Be4Si3GeP2Sb2As4 (space group P1) by r2SCAN meta-GGA => mean distance from Si to its 4 nearest neighbours 2.402 Å
ordered LiSi1.5Ge0.5As3 (space group P1) by r2SCAN meta-GGA => mean distance from Si to its 4 nearest neighbours 2.373 Å
ordered Sn0.5Si2.5N4 (space group Pm) by HSE06 hybrid DFT => mean distance from Si to its 4 nearest neighbours 1.750 Å, mean distance from Sn to its 4 nearest neighbours 1.956 Å
lutetium disilicate (space group C2/m) by r2SCAN meta-GGA => mean distance from Si to its 4 nearest neighbours 1.630 Å
Ge1 Pb1 Si5 Sn1 (space group Cm) by r2SCAN meta-GGA => mean distance from Si to its 4 nearest neighbours 2.462 Å, mean distance from Pb to its 4 nearest neighbours 2.649 Å
ordered ZnSi0.25Ge0.75O3 (space group Cm) by r2SCAN meta-GGA => mean distance from Si to its 4 nearest neighbours 1.632 Å, mean distance from Ge to its 4 nearest neighbours 1.747 Å
ordered Bi2Si0.5Ge0.5O5 (space group Cm) by r2SCAN meta-GGA => mean distance from Si to its 4 nearest neighbours 1.639 Å, mean distance from Ge to its 4 nearest neighbours 1.758 Å
GaSi2GeC3N (space group Pm) by HSE06 hybrid DFT => mean distance from Si to its 4 nearest neighbours 1.856 Å, mean distance from Ge to its 4 nearest neighbours 1.960 Å